According to r²SCAN, interstitial P in cubic BAs (F-43m) has a d_min(P–B), q = +1 of 1.76 Å, a d_min(P–B), q = 0 of 1.79 Å and a d_min(P–B), q = -1 of 1.85 Å.